crystal & space group & case & method & remark & substitution energy [eV] \\
\hline
Au-Cu-Zn compound AuCu₅Zn₂ & Pbam, No. 55 & Ag_Au center, 1 of 4 replaced & DFT-r2SCAN & - & 0.6 \\
infinite-layer CuO₂Sr & - & Si_Cu center, 1 of 8 replaced & PET-OMAD-S (machine-learned potential) & - & -5.0 \\
Ta-Ru-Al compound Ta₃Ru₄Al & R-3m, No. 166 & Mn_Ta center (8-fold site), 1 of 12 replaced & DFT-PBEsol & - & -0.2 \\
alpha-CuInSe₂ & - & Te_In center, 1 of 8 replaced & BEEF-vdW & doubtful: it includes the strain energy of another functional's geometry & 2.5 \\
ordered In₀.₂₅Ga₀.₇₅S & R3m, No. 160 & Sn_Ga center (site 1 of 3), 1 of 12 replaced & PBEsol+D3 & doubtful: it includes the strain energy of another functional's geometry & 1.8 \\
ordered CdSe₀.₇₅Te₀.₂₅ & Pm, No. 6 & As_Se center (site 3 of 3), 1 of 12 replaced & DFT-PBEsol & - & 1.9 \\
CaAl₂S₄ (calcium aluminum sulfide) & I422, No. 97 & Ba_Ca center, 1 of 4 replaced & DFT-r2SCAN & - & -0.7 \\
Ti₄NbC₄ (titanium niobium carbide) & I4/m, No. 87 & N_C center, 1 of 16 replaced & DFT-HSE06 & doubtful: it includes the strain energy of another functional's geometry & -1.9 \\
BaZrF₆ (barium zirconium fluoride) & Cmme, No. 67 & Br_F center (3-fold site), 1 of 24 replaced & DFT-HSE06 & - & 3.8 \\
Ru-Al compound Ru₂Al₃ & I4/mmm, No. 139 & Na_Ru center, 1 of 10 replaced & DFT-PBEsol & - & 3.4 \\
Ge₄Si₃Sn₅ & P3m1, No. 156 & Pb_Si center (next to 3 Ge and 1 Sn), 1 of 9 replaced & DFT-PBEsol & - & 0.0 \\
Sr₂Au₂Ge₃ (strontium gold germanide) & P2₁/m, No. 11 & Si_Ge center (9-fold site), 1 of 12 replaced & DFT-PBEsol & - & 0.1 \\
In3Ga2Al3As8 & P222 & Sn substituting for In (site 2 of 3), 1 in 6 & DFT-PBEsol & - & 0.9 \\
Ba-Pd compound Ba₄Pd₃ & I-43d, No. 220 & Ni_Pd center, 1 of 12 replaced & optPBE-vdW & doubtful: it includes the strain energy of another functional's geometry & 1.4 \\
ordered TiTa₀.₅Nb₀.₅C₂ & Pmmm, No. 47 & P_C center (next to 2 Ta and 4 Ti), 1 of 16 replaced & DFT-PBEsol & - & 1.1 \\
Ca4N2ClI & R-3m & O substituting for N, 1 in 8 & DFT-PBEsol & - & -2.5 \\